| crystal | system | method | remark | built-in voltage Vbi (top minus bottom electron barrier, D = 0) [V] |
|---|---|---|---|---|
| ferroelectric orthorhombic (Pca2_1) Hf₀.₅Zr₀.₅O₂(111) sandwiched between short-circuited Rh(111) electrodes | 6 cation planes thick, ordered alloy, fcc Rh strained to fit the film, abrupt single-domain model, polarization counted from cubic fluorite, with 1/2 O added and 1/2 H added for each outermost cation at its top interface | PBEsol on r2SCAN+rVV10 geometries | not checked against measurements; such voltages were far off in lab checks, mostly with the wrong sign | 0.21 |
| short-circuited RuO₂(100)/Hf₀.₅Zr₀.₅O₂(001)/RuO₂(100) capacitor with a polar Pca2_1 film and O-terminated electrodes | 8 cation planes thick, ordered alloy, rutile RuO2 strained to fit the film, abrupt single-domain model, polarization counted from cubic fluorite, with 1/2 O added and 1/2 H added for each outermost cation at its top interface | RPBE on r2SCAN+rVV10 geometries | not checked against measurements; sensitive to spin; such voltages were far off in lab checks, mostly with the wrong sign | 1.06 |